Computed values

When CuInSe2 (space group P3m1, trigonal) ((0001)-plane biaxial strain: +1%) is calculated with GGA-PBEsol, the lowest optical phonon at the zone centre (negative if imaginary) is 29.99 cm⁻¹.